Crystal; Case; Method; Result
gaseous CH3CHF; name: 1-fluoroethyl radical; ωB97X-D3(BJ); "d(C-F) 1.351 Å; d(C–C) 1.480 Å; shortest bond distance r(C–H) 1.086 Å; longest C-H bond 1.100 Å"
gaseous CHF2CHF2; name: 1,1,2,2-tetrafluoroethane; ωB97X-D3(BJ); "d(C-F) 1.355 Å; d(C-H) 1.094 Å; d(C–C) 1.528 Å"
gaseous 2-C4F6⁻; doublet, anion of: hexafluoro-2-butyne; ωB97X-D3(BJ); "d(C-F) 1.367 Å; minimum C-C bond length 1.284 Å; maximum C-C bond length 1.469 Å"
gaseous CF3CN; name: trifluoroacetonitrile; ωB97X-D3(BJ); "d(C-F) 1.332 Å; d(C–C) 1.489 Å; d(C-N) 1.145 Å"
gaseous CF2=C=CF2⁻; doublet, anion of: tetrafluoroallene; ωB97X-D3(BJ); "d(C-F) 1.368 Å; C–C bond distance 1.341 Å"
gaseous C2F2; name: difluoroacetylene; ωB97X-D3(BJ); "d(C-F) 1.286 Å; d(C–C) 1.183 Å"